First-principles data

- (111) Pd3Co surface in Pm-3m, no. 221, film thickness 8.9 Å: DFT-PBE net magnetic moment 0.79 μB/atom
- (11-20) Cr2Te3 surface in R-3, no. 148, film thickness 6.8 Å: DFT-PBEsol net magnetic moment 1.20 μB/atom
- CoFe in Imma, (001) surface, 4.0 Å film: DFT-PBE net magnetic moment 2.26 μB/atom
- (001) GaV4S8 surface in F-43m, no. 216, film thickness 14.4 Å: DFT-PBEsol net magnetic moment 0.27 μB/atom